BiGaIn2Sb2 (space group #44), -4.5% uniaxial deformation along [001]
functional: PBE+D3(BJ)
calculated bandgap: 0.00 eV

Co5Ge2Si3 (space group #12), biaxial ε∥ = -1.5%, (001) plane
functional: MACE-MPA-0 (machine-learned potential)
strain energy: 3.581 meV atom⁻¹
half-trace of the in-plane stress tensor (compression negative): -3.621 GPa

Zn2HgS2Se (space group P3m1)
functional: HSE03
calculated direct gap Eg,dir: 0.859 eV

Ga3InSe4 (space group #156)
functional: HSE06@PBE
calculated direct gap Eg,dir: 1.235 eV

In2GaAlS6 (space group R3), R3 order with 75% unlike pairs
functional: GGA-PBEsol
volume: 19.7 Å3/atom

HfS6SnZr (space group #156), (0001) in-plane biaxial strain of +2%, no out-of-plane cell relaxation
functional: LDA
electron effective mass: 0.54 mₑ

MgSn7O8 (space group I4mm), +1.8% shear strain between [100] and [001]
functional: PBE+D3(BJ)
remark: doubtful: the gap is so narrow that the bands may be crossed or inverted
calculated bandgap: 0.03 eV

AgCuSe (space group #63), strained +1.8% in shear between [001] and [100]
functional: MACE-MPA-0+D3(BJ) (machine-learned potential)
remark: without LO-TO splitting
highest phonon wavenumber at q = 0 (without LO–TO splitting): 239 cm^-1

FMg2ScSe3 (space group #187), (0001) in-plane biaxial strain of +3%, no out-of-plane cell relaxation
functional: GGA-PBEsol
softest optical mode frequency at q = 0 (negative if unstable): 75.36 cm^-1
average electronic part of the relative permittivity: 7.898
zero-frequency electronic refractive index (directional average): 2.810

fcc Ir (space group #225), pressurized to 8 GPa
functional: GGA-PBEsol
calculated bandgap: 0.00 eV
lab value: Ir (fcc, Fm-3m) at ambient pressure: band gap = 0 eV (a metal, no gap)

MoNb2Si8W (space group #35)
functional: LDA
formation energy from the elements: -0.53 eV atom⁻¹

Nb2O9Pb4 (space group #164)
functional: MACE-MPA-0 (machine-learned potential)
volume: 16.6 Å3/atom